HSE06 gives weberite-type TaLa3O7(110) (top layer a half layer of O, then 2 O and O, from the bulk band edges) an E_vac − E_VBM of 7.16 eV.